Calculated properties

C2Cs in I4/mmm, #139 by r²SCAN → density ρ 2.920 g/cm^3, avg. NN distance rNN 1.872 Å, lattice parameter a 4.888 Å, lattice parameter c 7.470 Å, avg. 1NN shell distance (C site) 1.254 Å
O6PbRuSc2 in R3, #146, +2% (0001) biaxial strain by GGA-PBEsol → average DOS within approximately ±0.2 eV of the Fermi level 0.470 states/eV per atom, spin polarisation in the vicinity of the Fermi level -98.90 %, largest single-site spin moment (m_max) 1.165 Bohr magnetons, E_strained − E_unstrained 7.455 meV/atom, avg. in-plane stress (+ = tension) 4.853 GPa
Ca3Pt4Zn in I4/mmm, #139 by r²SCAN → cell volume per atom 19 Å³ per atom
Se2TlY in P6_3/mmc, #194 by r²SCAN → heat of formation -1.6 eV per atom
BaTaNbO6 in Cm by mTASK → electron effective mass 1.35 m₀
LaNNiO in Pmmm, #47 by DFT-LDA (remark: doubtful: it includes the strain energy of another functional's geometry) → LaNiO2–LaNiN2 mixing energy (P4/mmm endmembers as reference) -43.40 meV/atom
GeIn2O7Si in P2_1, #4 by r²SCAN → electron effective mass 0.32 m₀
LaFeCo2 in R-3m by SevenNet-0 (machine-learned potential) → heat of formation -0.1 eV per atom
HgSe2Te2Zn3 in P3m1, #156 by GGA-PBEsol → heat of formation -0.4 eV per atom
BeTe2Zn in R3m, #160, +1.5% (0001) biaxial strain by GGA-PBEsol → lowest Γ-point phonon frequency excluding acoustic modes (imaginary reported as negative) 52.81 cm^-1, average κL at 300 K 20.60 W m-1 K-1, κL (⊥ c, 300 K) 21.43 W m-1 K-1, lattice contribution to the c-axis thermal conductivity at 300 K 18.94 W m-1 K-1, mean κ_lat of the monoisotopic crystal at T = 300 K 22.11 W m-1 K-1
Li3PSe3Te in Cm, #8 by MVS → electron effective mass 1.12 m₀
MgNSbSr2 in P4/mmm, #123 by HSE → calculated energy band gap 0.0 eV
H6K2Sn in Fm-3m, #225 by r2SCAN+SOC → heat of formation 0.0 eV per atom
Sc3Ir3Rh3AlGa2 in Imm2 by r²SCAN → heat of formation -1.0 eV per atom
AlMoTaTi in Cmm2, #35 by GGA-PBEsol → average DOS within approximately ±0.4 eV of the Fermi level 0.561 states/eV per atom, largest normal-mode wavenumber at the simulation cell's Brillouin-zone center 327.7 cm^-1
IrNiCuAl3 in P4mm by vdW-DF2 → stiffness matrix element C33 175.3 GPa, stiffness matrix element C44 86.03 GPa, Voigt-Reuss-Hill Poisson ratio ν_VRH 0.311, isotropic aggregate VP 5.225 km s⁻¹, transverse wave speed cT in a polycrystalline solid 2.737 km s⁻¹, ΘD (elastic) 380.3 K
AgCa2In in Fm-3m, #225 by HSE12s → cell volume per atom 28 Å³ per atom
AlCuMg in Imma, #74, at p = 20 GPa by EAM (force field) (remark: without LO-TO splitting) → ω_max(Γ) 459 cm^-1
Cs2K2P2Zn in R-3m, #166, +1.5% (11-20) biaxial strain by GGA-PBEsol (remark: doubtful) → static dielectric constant κ 10
Cu2In2Sr in I4/mmm, #139 by HSE → average DOS within approximately ±0.2 eV of the Fermi level 0.413 states/eV per atom
C4NbTaV2 in Pmmm, #47 by r²SCAN → average DOS within approximately ±0.2 eV of the Fermi level 0.496 states/eV per atom
BaP2O6 in P-31m by HSE → calculated energy band gap 6.7 eV
Hf3NZr in Pm-3m, #221 by GGA-PBEsol (remark: without LO-TO splitting) → ω_max(Γ) 501 cm^-1
SrAuSn in P4/nmm, on the lattice of SrRhSn by GGA-PBEsol → isotropically averaged Drude plasma energy 3.308 eV, Drude ħω_p (ab-plane component) 3.653 eV, c-axis unscreened plasma energy 2.476 eV, directionally averaged resistivity–mean free path product 18.22 10⁻¹⁶ Ω m², ρ0λ within the basal plane 14.72 10⁻¹⁶ Ω m², ρ0 × λ (∥ c) 34.73 10⁻¹⁶ Ω m²